Crystal  Space group  Functional  Atomic volume [Å3/atom]
AcPt2Be2C  I4/mmm  DFT-PBEsol  15
Ti2NbB4Cl2  P-3m1  r2SCAN+rVV10  12
tetragonal LiCoAs  #129  r2SCAN+rVV10  14
triclinic TlI2  #2  r2SCAN+rVV10  41